First-principles data

PbSnSSe, sheet | AM05 (remark: doubtful: the k-points may have missed a band edge, or a crossing of bands) | ionization energy: 3.56 eV
rhombohedral MoW$_{2}$N$_{3}$ [#146], (0001) biaxial strain, ε = -1.6% | PBEsol | lattice constant a: 4.942 Å | lattice constant c: 19.25 Å | density: 12.37 g/cm³ | mean distance to the nearest neighbour: 1.988 Å | shortest distance from W to its first shell of neighbours: 1.980 Å | longest distance from W to its first shell of neighbours: 2.061 Å
orthorhombic SnTiPb$_{2}$O$_{6}$ [#25] | HSE06 | calculated band gap: 3.40 eV
monoclinic WVO$_{5}$ [#9] | HSEsol | net magnetic moment: 0.14 μB/atom
cubic Pb$_{3}$Cs$_{4}$GeBr$_{12}$ [#229] | MACE-MPA-0 (machine-learned potential) | formation energy: -1.40 eV/atom
rhombohedral Cu$_{3}$Ag$_{2}$Cl$_{4}$Br [#160] | MACE-MPA-0 (machine-learned potential) | volume: 23.3 Å³/atom
rhombohedral zinc metastannate [#155] | r²SCAN | bulk modulus: 179 GPa
rhombohedral BeCd$_{4}$Mg$_{2}$Se$_{7}$ [#160] | PET-MAD-S 1.6 (machine-learned potential) | bulk modulus: 50 GPa
hexagonal hydrogen [#194] | GW (G₀W₀@PBE) | calculated smallest direct gap: 14.64 eV; vs measured: H2 (solid, P63/mmc): band gap 15.0 eV (solid molecular hydrogen)
rhombohedral In$_{2}$Sc$_{3}$N$_{5}$ [#166], (0001) biaxial strain, ε = -0.75% | PBE | strain normal to the (0001) plane: 0.377 %
orthorhombic Hf$_{2}$PbSrO$_{6}$ [#38], uniaxial strain ε = -2.4% along [010] | PET-OMat-S+D3(BJ) (machine-learned potential) | volume: 13.7 Å³/atom
monoclinic Bi$_{2}$Sb$_{4}$SeTe$_{8}$ [#8] | r2SCAN+D3(BJ) (remark: doubtful) | mean electron effective mass: 0.15 m_e
orthorhombic Ga$_{5}$InAs$_{6}$ [#25], +2.25% shear, axes [001] and [100] | PBEsol | energy relative to the unstrained cell: 1.864 meV/atom | shear stress: 1.122 GPa
tetragonal Ru$_{2}$NbTi [#123] | PET-MAD-S 1.6 (machine-learned potential) | shear modulus (Hill average): 83.17 GPa | Young's modulus (Hill average): 214.3 GPa | elastic constant C11: 275.2 GPa | elastic constant C12: 127.0 GPa | elastic constant C13: 104.3 GPa | elastic constant C33: 297.0 GPa
rhombohedral VMn$_{3}$Na$_{2}$O$_{8}$ [#166] | PBEsol | formation energy: -1.87 eV/atom
tetragonal CuAl [#123], (001) biaxial strain, ε = +2.25% | PBE+D3 (remark: without LO-TO splitting) | highest zone-center phonon frequency: 264 cm-1
tetragonal Mg$_{4}$CdSe$_{5}$ [#119] | PBE | density: 3.651 g/cm³ | mean distance to the nearest neighbour: 2.605 Å | lattice constant a: 4.275 Å | lattice constant c: 30.09 Å | mean distance from the Mg site to its 4 nearest neighbours: 2.599 Å
PdAuCu2Sn2 [Cmmm] | PBE | volume: 17.9 Å³/atom
tetragonal magnesium metatitanate [#99] | PBE+D3(BJ) (remark: doubtful) | hole mass (harmonic mean over directions): 1.408 m_e
Al6P2NAs3 [P31m] | PBE | elastic constant C13: 40.30 GPa | elastic constant C33: 175.5 GPa | elastic constant C44: 37.80 GPa | Poisson's ratio (Hill average): 0.266 | Vickers hardness (empirical estimate): 6.999 GPa | longitudinal speed of sound in a polycrystal: 6.713 km/s
trigonal AlBiPAs [#156] | MACE-MPA-0 (machine-learned potential) (remark: without LO-TO splitting) | highest zone-center phonon frequency: 389 cm-1
rhombohedral SnGeSi$_{2}$O$_{8}$ [#160] | PBE | formation energy: -2.04 eV/atom
LaBa2Cu3O7 [Pmmm] | MACE-MPA-0 (machine-learned potential) | formation energy: -1.94 eV/atom
Ruddlesden-Popper Mn$_{2}$Sr$_{3}$O$_{7}$ | PBEsol | net magnetic moment: 0.50 μB/atom